First-principles data

Calculations on the Be(Al)–Ge(Al) pair in AlN (aluminum nitride) (global-minimum configuration found for each charge state) with hybrid DFT (HSE06) (remark: its two charges lie on unlike sites or axes; not checked against measurements) yield a (+1/0) charge transition level above the VBM at -1.5% hydrostatic volume change of 0.399 eV, a (+1/0) charge transition level above the VBM at +1.5% hydrostatic volume change of 0.504 eV, an ε(+1/0) − E_VBM at -2% biaxial (001) strain of 0.582 eV, an ε(+1/0) − E_VBM at +2% biaxial (001) strain of 0.293 eV, an ε(+1/0) − E_VBM for the lowest-energy orientation under [100] uniaxial stress at -1% strain of 0.481 eV and an ε(+1/0) − E_VBM for the lowest-energy orientation under [100] uniaxial stress at +1% strain of 0.423 eV.
With hybrid DFT (HSE06), we obtain for the As(Si)–Cl(C) pair in 4H-SiC (global-minimum configuration found for each charge state) (remark: its two charges lie on unlike sites or axes; not checked against measurements) a (+2/+1) charge transition level above the VBM at -1.5% hydrostatic volume change of 2.317 eV, a (+2/+1) charge transition level above the VBM at +1.5% hydrostatic volume change of 2.272 eV, an ε(+2/+1) − E_VBM at -2% biaxial (001) strain of 2.171 eV, an ε(+2/+1) − E_VBM at +2% biaxial (001) strain of 2.217 eV, an ε(+2/+1) − E_VBM for the lowest-energy orientation under [100] uniaxial stress at -1% strain of 2.223 eV and an ε(+2/+1) − E_VBM for the lowest-energy orientation under [100] uniaxial stress at +1% strain of 2.264 eV.
With hybrid DFT (HSE06), we obtain for the Ga(Si)–S(O) pair in alpha-quartz SiO2 (global-minimum configuration found for each charge state) (remark: the supercell may bias an open shell's anisotropy; depends on the cell's size; not checked against measurements) a (+1/0) charge transition level above the VBM at -1.5% hydrostatic volume change of 2.036 eV, a (+1/0) charge transition level above the VBM at +1.5% hydrostatic volume change of 1.787 eV, an ε(+1/0) − E_VBM at -2% biaxial (001) strain of 2.103 eV, an ε(+1/0) − E_VBM at +2% biaxial (001) strain of 1.629 eV, an ε(+1/0) − E_VBM for the lowest-energy orientation under [100] uniaxial stress at -1% strain of 1.972 eV and an ε(+1/0) − E_VBM for the lowest-energy orientation under [100] uniaxial stress at +1% strain of 1.877 eV.
Calculations on the C(O)–La(Hf) pair in monoclinic HfO2 (global-minimum configuration found for each charge state) with hybrid DFT (HSE06) (remark: the supercell may bias an open shell's anisotropy; its two charges lie on unlike sites or axes; not checked against measurements) yield a (-1/-2) charge transition level above the VBM at -1.5% hydrostatic volume change of 3.755 eV, a (-1/-2) charge transition level above the VBM at +1.5% hydrostatic volume change of 3.621 eV, an ε(-1/-2) − E_VBM at +2% biaxial (001) strain of 3.445 eV, a (-1/-2) charge transition level above the VBM at -1% strain under uniaxial stress along [100] of 3.789 eV and a (-1/-2) charge transition level above the VBM at +1% strain under uniaxial stress along [100] of 3.562 eV.